First-principles data

clean C54-TiSi₂(001) slab, surface Ti atom (bonded to 7 Si, and to Cl and Al of the adsorbate; level with the adsorbate-free surface's top heavy atom) beside intact adsorbed AlCl3, θ = 0.64 nm⁻² | r2SCAN ΔSCF on r2SCAN+rVV10 geometries (remark: its lab check passed, but had no case like this; the thin slab distorts; the surface is metastable, as it has a lower form; its calibration, in a metal, may not carry over; at best metastable, as a reacted form is lower; a bond of the surface opens) | titanium 2p3/2 electron binding energy below the Fermi level after calibration against a single experimental peak: 453.99 eV